DFT results

- ZrCoSi(100) surface (P4/nmm, No. 129), film thickness 16.7 Å: PBEsol vacuum work function 3.99 eV
- LaYAg<sub>2</sub>(110) surface (Fm-3m, No. 225), film thickness 5.2 Å: LDA vacuum work function 3.19 eV
- MgScZr<sub>2</sub>(110) surface (Pmm2, No. 25), film thickness 10.3 Å: PBEsol vacuum work function 3.89 eV
- SrMgZn<sub>2</sub>Ge<sub>2</sub>(11-20) surface (P-3m1, No. 164), film thickness 10.7 Å: HSE06 vacuum work function 3.61 eV
- CoAuSn<sub>4</sub>(101) surface (P4/mmm, No. 123), film thickness 3.7 Å: PBEsol vacuum work function 4.29 eV
- TiVC(11-20) surface (R3m, No. 160), film thickness 6.0 Å: v2-sregTM vacuum work function 3.35 eV
- Mg6Ir2Ag (P-3m1), (0001) surface, 8.5 Å film: PBEsol vacuum work function 3.29 eV
- Fe<sub>4</sub>ZnGa(100) surface (C2/m, No. 12), film thickness 14.0 Å: HSE06 vacuum work function 3.80 eV
- BaNiGe (Cmce), (001) surface, 11.6 Å film: r2SCAN vacuum work function 3.87 eV
- WMo<sub>2</sub>SnS<sub>8</sub> (Pm, No. 6), two-dimensional structure, 2-layer: r2SCAN+D3(BJ) (remark: doubtful) vacuum work function 5.86 eV
- Fe<sub>4</sub>Pt<sub>4</sub>Ni(100) surface (I4/mmm, No. 139), film thickness 12.1 Å: PBEsol vacuum work function 4.92 eV
- Sc2CuS, (110) film, about 10 Å thick (on the ordered crystal's own axes), with Al for the outermost Sc: PBEsol vacuum work function 3.86 eV